Computed values

* the aqueous equilibrium [VO(H2O)5]²⁺ + NO3⁻ ⇌ [VO(NO3)(H2O)4]⁺ + H2O, ligand, in any protonation state: nitrate: ωB97M-V/SMD//B3LYP-D4 with no outer waters (remark: this method missed its lab check; the method's mean absolute error on like measurements is 9.3 log units) log10 of the binding constant at 25 °C 2.9, standard Gibbs energy of reaction at 25 °C -16.6 kJ/mol
* aqueous-phase complex formation equilibrium [Ti(H<sub>2</sub>O)<sub>6</sub>]³⁺ + H<sub>3</sub>SiO<sub>4</sub>⁻ ⇄ [Ti(H<sub>3</sub>SiO<sub>4</sub>)(H<sub>2</sub>O)<sub>5</sub>]²⁺ + H<sub>2</sub>O, ligand, in any protonation state: silicate: r2SCAN-D4/SMD//B3LYP-D4 with no outer waters (remark: the same calculation in ωB97M-V/SMD missed its lab check; the method's mean absolute error on like measurements is 10.1 log units) log10 of the binding constant at 25 °C 23.9
* [CuI(H<sub>2</sub>O)<sub>3</sub>] + I⁻ = [CuI<sub>2</sub>(H<sub>2</sub>O)<sub>2</sub>]⁻ + H<sub>2</sub>O in water: PBE0-D3(BJ)/SMD//B3LYP-D4 with 12 explicit outer waters (remark: the same calculation in ωB97M-V/SMD missed its lab check; the method's mean absolute error on like measurements is 3.3 log units) log10 of the binding constant at 25 °C 2.3
* aqueous equilibrium [Pb(H<sub>2</sub>O)<sub>6</sub>]²⁺ + C<sub>10</sub>H<sub>12</sub>N<sub>2</sub>O<sub>8</sub>⁴⁻ ⇌ [Pb(C<sub>10</sub>H<sub>12</sub>N<sub>2</sub>O<sub>8</sub>)]²⁻ + 6 H<sub>2</sub>O, ligand, in any protonation state: ethylenediaminetetraacetate: PBE0-D3(BJ)/SMD//B3LYP-D4 with no outer waters (remark: the same calculation in ωB97M-V/SMD missed its lab check; the method's mean absolute error on like measurements is 10.0 log units) log10 of the binding constant at 25 °C 41.1
* association of [Sn(C<sub>3</sub>H<sub>4</sub>N<sub>2</sub>)(H<sub>2</sub>O)<sub>3</sub>]²⁺ and C<sub>3</sub>H<sub>4</sub>N<sub>2</sub> yielding [Sn(C<sub>3</sub>H<sub>4</sub>N<sub>2</sub>)<sub>2</sub>(H<sub>2</sub>O)<sub>3</sub>]²⁺ in aqueous medium, ligand, in any protonation state: pyrazole: PBE0-D3(BJ)/SMD//B3LYP-D4 with 12 explicit outer waters (remark: the same calculation in ωB97M-V/SMD missed its lab check; the method's mean absolute error on like measurements is 3.3 log units; a structure keeps a stray imaginary mode) log10 of the binding constant at 25 °C -1.1
* [Ce(C<sub>2</sub>H<sub>4</sub>NO<sub>2</sub>)<sub>2</sub>(H<sub>2</sub>O)<sub>5</sub>]⁺(aq) + C<sub>2</sub>H<sub>4</sub>NO<sub>2</sub>⁻(aq) ⇌ [Ce(C<sub>2</sub>H<sub>4</sub>NO<sub>2</sub>)<sub>3</sub>(H<sub>2</sub>O)<sub>3</sub>](aq) + 2 H<sub>2</sub>O, ligand, in any protonation state: glycinate: r2SCAN-D4/SMD//B3LYP-D4 with no outer waters (remark: the same calculation in ωB97M-V/SMD missed its lab check; the method's mean absolute error on like measurements is 10.1 log units; Ce's f orbital was held fixed, which can move it by several kJ/mol) log10 of the binding constant at 25 °C 7.9
* the aqueous equilibrium [Cu(H2O)6]²⁺ + C10H8N2 ⇌ [Cu(C10H8N2)(H2O)4]²⁺ + 2 H2O, ligand, in any protonation state: 2,2′-bipyridine: ωB97M-V/C-PCM//B3LYP-D4 with no outer waters (remark: the same calculation in ωB97M-V/SMD missed its lab check) log10 of the binding constant at 25 °C 18.1
* the aqueous equilibrium [Ce(H2O)8]³⁺ + C6H6NO6³⁻ ⇌ [Ce(C6H6NO6)(H2O)5] + 3 H2O, ligand, in any protonation state: nitrilotriacetate: ωB97M-V/C-PCM//B3LYP-D4 with no outer waters (remark: the same calculation in ωB97M-V/SMD missed its lab check) log10 of the binding constant at 25 °C 47.0
* formation of [Co(C<sub>5</sub>HF<sub>6</sub>O<sub>2</sub>)(H<sub>2</sub>O)<sub>4</sub>]⁺ from [Co(H<sub>2</sub>O)<sub>6</sub>]²⁺ and C<sub>5</sub>HF<sub>6</sub>O<sub>2</sub>⁻ with release of 2 H<sub>2</sub>O in aqueous solution, ligand, in any protonation state: hexafluoroacetylacetonate: r2SCAN-D4/SMD//B3LYP-D4 with 12 explicit outer waters (remark: the same calculation in ωB97M-V/SMD missed its lab check; the method's mean absolute error on like measurements is 2.9 log units) log10 of the binding constant at 25 °C 7.4
* displacement of one H<sub>2</sub>O from [Au(C<sub>3</sub>H<sub>4</sub>N<sub>2</sub>)(OH)] by C<sub>3</sub>H<sub>3</sub>N<sub>2</sub>⁻ to yield [Au(C<sub>3</sub>H<sub>3</sub>N<sub>2</sub>)<sub>2</sub>]⁻ in water, ligand, in any protonation state: imidazole: PBE0-D3(BJ)/SMD//B3LYP-D4 with 12 explicit outer waters (remark: the same calculation in ωB97M-V/SMD missed its lab check; the method's mean absolute error on like measurements is 3.3 log units) log10 of the binding constant at 25 °C 10.6
* conversion of aqueous [Fe(H<sub>3</sub>SiO<sub>4</sub>)(H<sub>2</sub>O)<sub>5</sub>]⁺ and H<sub>3</sub>SiO<sub>4</sub>⁻ into dissolved [Fe(H<sub>3</sub>SiO<sub>4</sub>)<sub>2</sub>(H<sub>2</sub>O)<sub>4</sub>] plus H<sub>2</sub>O, ligand, in any protonation state: silicate: r2SCAN-D4/SMD//B3LYP-D4 with 12 explicit outer waters (remark: the same calculation in ωB97M-V/SMD missed its lab check; the method's mean absolute error on like measurements is 2.9 log units) log10 of the binding constant at 25 °C 3.9
* the aqueous equilibrium [Ge(H2O)4]²⁺ + F⁻ ⇌ [GeF(H2O)2]⁺ + 2 H2O: LC-ωPBE-D3(BJ)/SMD//B3LYP-D4 with no outer waters (remark: the same calculation in ωB97M-V/SMD missed its lab check; the method's mean absolute error on like measurements is 10.4 log units) log10 of the binding constant at 25 °C 28.3